Computed values

Formula; Symmetry; Method; Result
BaRh3GeB; Cmcm, #63; DFT-r2SCAN; "Im ε_inter at ħω = 3 eV 11; Im ε_inter at ħω = 5 eV 6.1"
Ba2YZrO6; Fm-3m, #225; DFT-r2SCAN; "Im ε_inter at ħω = 0.5 eV 1.9; Im ε_inter at ħω = 0.75 eV 0.58; Im ε_inter at ħω = 1 eV 0.25; Im ε_inter at ħω = 1.25 eV 0.34; Im ε_inter at ħω = 1.5 eV 0.37; Im ε_inter at ħω = 2 eV 0.14"
SrBeAs2; Fmm2, #42; DFT-r2SCAN; "Im ε_inter at ħω = 0.5 eV 27; Im ε_inter at ħω = 0.75 eV 27; Im ε_inter at ħω = 1 eV 21; Im ε_inter at ħω = 1.25 eV 7.4; Im ε_inter at ħω = 1.5 eV 4.0; Im ε_inter at ħω = 2 eV 5.2"
YPt7Sb2; I4/mmm, #139; DFT-r2SCAN; "Im ε_inter at ħω = 3 eV 15; Im ε_inter at ħω = 5 eV 7.5"
Sc3SnN; Pm-3m, #221; DFT-r2SCAN; "Im ε_inter at ħω = 0.5 eV 0.48; Im ε_inter at ħω = 0.75 eV 4.3; Im ε_inter at ħω = 1 eV 24; Im ε_inter at ħω = 1.25 eV 32; Im ε_inter at ħω = 1.5 eV 19; Im ε_inter at ħω = 2 eV 7.8"
Y4N3F; Cmmm, #65; DFT-r2SCAN; "Im ε_inter at ħω = 0.5 eV 13; Im ε_inter at ħω = 0.75 eV 8.1; Im ε_inter at ħω = 1 eV 12; Im ε_inter at ħω = 1.25 eV 10; Im ε_inter at ħω = 1.5 eV 7.2; Im ε_inter at ħω = 2 eV 2.4"
PdPt2Ga2; C2/m, #12; DFT-r2SCAN; "Im ε_inter at ħω = 3 eV 11; Im ε_inter at ħω = 5 eV 7.0"
SbSe; Imm2, #44; r2SCAN+rVV10; "Im ε_inter at ħω = 0.5 eV 21; Im ε_inter at ħω = 0.75 eV 23; Im ε_inter at ħω = 1 eV 21; Im ε_inter at ħω = 1.25 eV 18; Im ε_inter at ħω = 1.5 eV 16; Im ε_inter at ħω = 2 eV 13"
PdTiO4; Cmmm, #65; DFT-r2SCAN; "Im ε_inter at ħω = 0.5 eV 0.04; Im ε_inter at ħω = 0.75 eV 0.13; Im ε_inter at ħω = 1 eV 0.67; Im ε_inter at ħω = 1.25 eV 3.1; Im ε_inter at ħω = 1.5 eV 1.8; Im ε_inter at ħω = 2 eV 3.5"
Ca2NiRuSn4; Amm2; DFT-r2SCAN; "Im ε_inter at ħω = 3 eV 15; Im ε_inter at ħω = 5 eV 8.6"
La2CuSn3; Fmmm, #69; DFT-r2SCAN; "Im ε_inter at ħω = 3 eV 16; Im ε_inter at ħω = 5 eV 8.1"
PdAu3Ga2; C2/m, #12; DFT-r2SCAN; "Im ε_inter at ħω = 3 eV 9.5; Im ε_inter at ħω = 5 eV 6.1"
Li4Ba; P63/mmc; DFT-r2SCAN; "Im ε_inter at ħω = 3 eV 1.1; Im ε_inter at ħω = 5 eV 0.77"
TaCo4Pd; F-43m; DFT-r2SCAN; "Im ε_inter at ħω = 0.5 eV 67; Im ε_inter at ħω = 0.75 eV 68; Im ε_inter at ħω = 1 eV 55; Im ε_inter at ħω = 1.25 eV 43; Im ε_inter at ħω = 1.5 eV 35; Im ε_inter at ħω = 2 eV 21"
Y4SiBiSe2; P2/m, #10; r2SCAN+rVV10; "Im ε_inter at ħω = 3 eV 8.5; Im ε_inter at ħω = 5 eV 8.5"
LaPt4Ge12; Im-3, #204; DFT-r2SCAN; "Im ε_inter at ħω = 0.5 eV 105; Im ε_inter at ħω = 0.75 eV 75; Im ε_inter at ħω = 1 eV 51; Im ε_inter at ħω = 1.25 eV 23; Im ε_inter at ħω = 1.5 eV 12; Im ε_inter at ħω = 2 eV 16"
Fe5IrPt2; I4/mmm, #139; DFT-r2SCAN; "Im ε_inter at ħω = 3 eV 18; Im ε_inter at ħω = 5 eV 6.9"
Sr2AuAl6Si4; R-3m, #166; DFT-r2SCAN; "Im ε_inter at ħω = 0.5 eV 8.0; Im ε_inter at ħω = 0.75 eV 11; Im ε_inter at ħω = 1 eV 7.8; Im ε_inter at ħω = 1.25 eV 9.0; Im ε_inter at ħω = 1.5 eV 10; Im ε_inter at ħω = 2 eV 11"
HfPdIn; P-62m, #189; DFT-r2SCAN; "Im ε_inter at ħω = 0.5 eV 9.5; Im ε_inter at ħω = 0.75 eV 23; Im ε_inter at ħω = 1 eV 33; Im ε_inter at ħω = 1.25 eV 26; Im ε_inter at ħω = 1.5 eV 26; Im ε_inter at ħω = 2 eV 25"
Ti6NSe2; C2/m, #12; DFT-r2SCAN; "Im ε_inter at ħω = 3 eV 14; Im ε_inter at ħω = 5 eV 7.7"
Hf4Ir5Zn; P4/mmm; DFT-r2SCAN; "Im ε_inter at ħω = 3 eV 15; Im ε_inter at ħω = 5 eV 14"
Hf2Pd3Au; P4mm, #99; DFT-r2SCAN; "Im ε_inter at ħω = 0.5 eV 54; Im ε_inter at ħω = 0.75 eV 22; Im ε_inter at ħω = 1 eV 19; Im ε_inter at ħω = 1.25 eV 14; Im ε_inter at ħω = 1.5 eV 9.2; Im ε_inter at ħω = 2 eV 6.9"
Ti4ZnAl11; P4mm; DFT-r2SCAN; "Im ε_inter at ħω = 3 eV 16; Im ε_inter at ħω = 5 eV 17"
ZrZn4; Imma, #74; DFT-r2SCAN; "Im ε_inter at ħω = 0.5 eV 56; Im ε_inter at ħω = 0.75 eV 36; Im ε_inter at ħω = 1 eV 33; Im ε_inter at ħω = 1.25 eV 27; Im ε_inter at ħω = 1.5 eV 28; Im ε_inter at ħω = 2 eV 20"